1. hexagonal Sc$_3$Zr$_3$IrTe$_2$ (P-62m): DFT (r2SCAN) formation energy -0.85 eV/atom
2. RbNiInBr6 (P312): r²SCAN+U+rVV10 formation energy -1.09 eV/atom
3. orthorhombic MoIrP (Pnma): DFT (r2SCAN) formation energy -0.55 eV/atom
4. tetragonal PdPtCu (I4mm): DFT (r2SCAN) formation energy -0.11 eV/atom
5. NH4YbCl3 (R3): DFT (r2SCAN) formation energy -1.31 eV/atom
6. tetragonal LiTlCoF$_6$ (P4$_2$nm): r²SCAN+U formation energy -2.39 eV/atom
7. monoclinic C$_5$H$_{11}$KO$_8$S (P2$_1$): r²SCAN+rVV10 formation energy -0.82 eV/atom
8. Ra₂HoCu₂CoO₇ (Pmmm, orthorhombic): r²SCAN+U formation energy -2.13 eV/atom
9. cubic Lu$_2$Ni$_{21}$B$_6$ (Fm-3m): DFT (r2SCAN) formation energy -0.34 eV/atom
10. rhombohedral titanium diselenide (TiSe$_2$) (R-3m): r²SCAN+rVV10 formation energy -1.27 eV/atom
11. tetragonal CoRh$_5$Ir$_2$ (I4/mmm): DFT (r2SCAN) formation energy 0.01 eV/atom
12. monoclinic C$_{14}$H$_{12}$Cl$_2$Te$_2$ (C2/c): r²SCAN+rVV10 formation energy -0.01 eV/atom
13. tetragonal ZrCo$_2$SiB (I4mm): DFT (r2SCAN) formation energy -0.65 eV/atom
14. rhombohedral Y$_4$PdAg$_2$Ga (R-3m): DFT (r2SCAN) formation energy -0.56 eV/atom
15. monoclinic Zr$_2$TiNi$_2$Pd$_2$As$_4$ (Pm): DFT (r2SCAN) formation energy -0.86 eV/atom
16. CdGa2Cl8 (C2/m): r²SCAN+rVV10 formation energy -1.40 eV/atom